Calculated properties

LAK run on Mg2LaPt9 (space group R-3m) finished: N(E) within ~0.4 eV of EF = 0.580 states/eV per atom
RPBE run on Ta5TiC3Si3 (space group Cm), -1.5% (001) biaxial strain finished: N(E) within ~0.4 eV of EF = 0.410 states/eV per atom
r2SCAN run on La5Pb3 (space group P63/mcm), +1.2% (0001) biaxial strain finished: N(E) within ~0.4 eV of EF = 0.923 states/eV per atom, elastic strain energy = 3.362 meV atom⁻¹, direction-averaged in-plane stress σip (positive for tension) = 1.236 GPa
r2SCAN run on WHfS4 (space group P-3m1), using the WMoS4 cell parameters finished: N(E) within ~0.4 eV of EF = 0.110 states/eV per atom
LDA run on Ti2VSnSe8 (space group P-3m1) finished: N(E) within ~0.4 eV of EF = 0.452 states/eV per atom, spin polarisation in the vicinity of the Fermi level = 26.38 %, largest local magnetic moment (spin contribution) = 1.062 Bohr magnetons
r2SCAN run on Ni4GeSi (space group Pmmn) finished: N(E) within ~0.4 eV of EF = 0.522 states/eV per atom
r²SCAN+rVV10 run on Nb3W3C2N4 (space group Cm), +0.75% (001) biaxial strain finished: N(E) within ~0.4 eV of EF = 0.152 states/eV per atom
r2SCAN run on WTi2VS8 (space group Cmm2), +3.6% biaxial strain in the (001) plane, other dimensions held finished: N(E) within ~0.4 eV of EF = 0.613 states/eV per atom, elastic strain energy = 31.77 meV atom⁻¹, direction-averaged in-plane stress σip (positive for tension) = 6.837 GPa